{"compound": "orthorhombic Pd5Au2Ag", "space_group": "Pbam", "system": "neutral gold vacancy defect, 32-atom cell", "method": "HSEsol", "density of states within about 0.4 eV of the Fermi level [states/eV per atom]": 0.607}
{"compound": "TiCo3", "space_group": "I4/mmm", "system": "(100) surface, 3.6 Å film", "method": "MEAM (force field)", "surface energy [J/m²]": 2.49}
{"compound": "tetragonal Sc5GeS4(001)", "space_group": "I4/m", "system": "10.4 Å film", "method": "PBEsol", "surface energy [J/m²]": 0.69}
{"compound": "monoclinic Fe2Ir", "space_group": "C2/m", "method": "MACE-MPA-0 (machine-learned potential)", "remark": "without LO-TO splitting", "highest zone-center phonon frequency [cm⁻¹]": 248}
{"compound": "cubic TaTi3Rh4Cu16", "space_group": "P-43m", "method": "PET-OMat-S (machine-learned potential)", "formation energy [eV per atom]": -0.15}
{"compound": "monoclinic Mg2Ni3O8", "space_group": "C2/m", "method": "PBEsol", "calculated band gap [eV]": 0.65}
{"compound": "Hf3RhCu2", "space_group": "P4/mmm", "method": "HSE06", "calculated band gap [eV]": 0.00}
{"compound": "monoclinic LaFe4Al8", "space_group": "C2/m", "system": "gallium substitutional on aluminum (10-fold site), 1 in 16", "method": "HLE17", "density of states within about 0.4 eV of the Fermi level [states/eV per atom]": 0.575, "spin polarisation near the Fermi level [%]": -42.49, "net spin moment of the cell [μB]": 15.49, "largest spin moment on one atom [μB]": 2.253}
{"compound": "cubic Mg6NiO8", "space_group": "Fm-3m", "method": "AK13", "mean electron effective mass [electron masses]": 1.51}
{"compound": "tetragonal In4AlSb5", "space_group": "I-4", "method": "r2SCAN", "calculated widest gap near the Fermi level [eV]": 0.417, "calculated gap between filled and empty levels [eV]": 0.417}
{"compound": "trigonal VMoC", "space_group": "P3m1", "method": "vdW-DF", "density of states within about 0.4 eV of the Fermi level [states/eV per atom]": 0.509}
{"compound": "tetragonal CaAg2GaS4", "space_group": "I-42m", "system": "tellurium substitutional on sulfur, 1 in 16", "method": "HSE06", "substitution energy [eV]": 0.46}
{"compound": "tetragonal Hf4Ti2OsRu", "space_group": "P4/mmm", "method": "WC", "remark": "doubtful: it includes the strain energy of another functional's geometry", "energy of mixing from Hf2TiRu and Hf2TiOs in the P4/mmm structure [meV/atom]": -1.608}
{"compound": "trigonal Ga4Al2NP5", "space_group": "P3m1", "system": "neutral aluminum vacancy defect (site 2 of 2), 36-atom cell", "method": "PBEsol", "mean outward shift of the defect site's first shell of neighbours [Å]": -0.239, "largest shift of a host atom [Å]": 0.310}
{"compound": "orthorhombic TaW3Mo4(010)", "space_group": "Immm", "system": "8.9 Å film", "method": "HSE06", "calculated band gap [eV]": 0.00}
{"compound": "monoclinic Ge3Te4", "space_group": "C2/m", "method": "HSE06", "density of states within about 0.2 eV of the Fermi level [states/eV per atom]": 0.329}
{"compound": "triclinic La4Y3AlO12", "space_group": "P-1", "method": "MACE-MPA-0 (machine-learned potential)", "bulk modulus [GPa]": 137}
{"compound": "monoclinic Zr2IrZn(100)", "space_group": "P21/m", "system": "10.1 Å film", "method": "PBEsol", "density of states within about 0.2 eV of the Fermi level [states/eV per atom]": 0.797}
{"compound": "hexagonal Sc7P3", "space_group": "P63mc", "system": "neutral scandium vacancy defect (site 1 of 3), 40-atom cell", "method": "r2SCAN", "density of states within about 0.4 eV of the Fermi level [states/eV per atom]": 0.877}
{"compound": "orthorhombic Ca4AuGa3", "space_group": "Pmm2", "system": "platinum substitutional on gold, 1 in 4", "method": "HSE06", "substitution energy [eV]": -0.74}
{"compound": "SrAu2SnS4", "space_group": "I222", "system": "(010) surface, 19.0 Å film", "method": "r2SCAN-L", "ionization potential [eV]": 5.47}
{"compound": "VRh8", "system": "(100) film, about 8 Å thick ({110} on the underlying cubic axes), with Co for the outermost Rh", "method": "LDA", "remark": "doubtful", "density of states within about 0.2 eV of the Fermi level [states/eV per atom]": 1.615, "spin polarisation near the Fermi level [%]": -30.70, "largest spin moment on one atom [μB]": 1.903}
{"compound": "MoN", "space_group": "P63/mmc", "system": "Ag substituting for Mo (site 2 of 2), 1 in 16", "method": "LDA", "remark": "doubtful: it includes the strain energy of another functional's geometry", "substitution energy [eV]": 4.48}
{"compound": "monoclinic K4HClBr2", "space_group": "P2/m", "system": "sulfur substitutional on chlorine, 1 in 4", "method": "r2SCAN+D4", "net spin moment of the cell [μB]": 1}
{"compound": "Co3Pd4Ni", "space_group": "P-6m2", "method": "r2SCAN", "formation energy [eV per atom]": 0.05}
{"compound": "tetragonal Nb5Te4", "space_group": "I4/m", "system": "lutetium substitutional on niobium (7-fold site), 1 in 15", "method": "SevenNet-0 (machine-learned potential)", "substitution energy [eV]": -0.95}
{"compound": "RbLiPdF6", "space_group": "P312", "system": "(11-20) surface, 7.9 Å film", "method": "PET-MAD-S 1.6 (machine-learned potential)", "surface energy [J/m²]": 0.93}
{"compound": "hexagonal Fe", "space_group": "P6/mmm", "method": "r2SCAN-L", "remark": "doubtful: it relaxed to a cell whose proportions differ from the given one's by over 8%", "density of states within about 0.2 eV of the Fermi level [states/eV per atom]": 0.866, "mean Fermi velocity [10⁵ m/s]": 3.263, "spin polarisation near the Fermi level [%]": -50.42, "largest spin moment on one atom [μB]": 2.696, "measured": "Fe (fcc, Fm-3m): ordered moment = 0.7 μB (for Fe, metastable fcc phase)"}
{"compound": "rhombohedral InAl3P4", "space_group": "R3m", "system": "neutral interstitial lithium atom, 32-atom cell", "method": "PBEsol", "calculated widest gap near the Fermi level [eV]": 1.088, "calculated gap between filled and empty levels [eV]": 0.000}
{"compound": "orthorhombic BaH2TeO2F4(100)", "space_group": "Pmn21", "system": "16.4 Å film", "method": "r2SCAN+D3(BJ)-ATM", "electron affinity [eV]": 1.81}
{"compound": "tetragonal MgSc2Si2", "space_group": "P4/mbm", "method": "SCAN+rVV10", "reflectance at 589 nm [%]": 53.68, "refractive index at 589 nm": 3.485, "extinction coefficient at 589 nm": 3.159, "refractive index at 193 nm": 1.461, "extinction coefficient at 193 nm": 2.290}
{"compound": "CdHg4Se3S2", "space_group": "P1", "method": "LDA", "calculated band gap [eV]": 0.00}